| Compound | System | Theory | Remark | Result |
|---|---|---|---|---|
| pristine Ru(0001) | ordered monolayer of the carboxylic acid C19H38O2 (R-COOH → RCOO* + ½ H2, R = octadecyl), Γ = 3.97 molecules nm⁻², 1/cell | r2SCAN+rVV10 on rev-vdW-DF2 geometries | not checked against measurements | ΔE_rxn per molecule (vs uncoated surface + gas, negative if favourable) -2.93 eV; substrate work function before coating 5.17 eV |
| bare α-Al2O3(1-102) | ordered monolayer of the phosphonic acid C12H27O3P (R-PO(OH)2 → RPO3H* + H*, R = dodecyl, H* on a surface anion), 2.74 molecules per nm², 2 per cell | optB88-vdW on rev-vdW-DF2 geometries | not checked against measurements; protons moved, so the layer isn't quite the equation's product | ΔE_rxn per molecule (vs uncoated surface + gas, negative if favourable) -5.39 eV |